A (11-20)-oriented surface of CdS2SeZn2 (R3m, #160) (7.9 Å film) was studied in HSE06, where its ionization energy equals 6.50 eV. The (100) surface of Bi2SSe2 (Pnma) (11.5 Å film) was studied in r2SCAN+D3(BJ)+SOC (remark: doubtful: it includes the strain energy of another functional's geometry), where its surface energy γ equals 0.27 J/m^2. Within PBEsol, a (101)-oriented surface of Sc2HfRu3 intermetallic (P4/mmm, #123) (6.0 Å film) is found to have a work function of 3.62 eV. A (100)-oriented surface of manganese cobalt aluminum boride (Mn2CoAl2B2) (Cmmm, #65) (5.7 Å film) was studied in r2SCAN, where its nearest-neighbor distance averaged over all atoms equals 2.117 angstrom and its shortest interatomic distance equals 1.753 angstrom.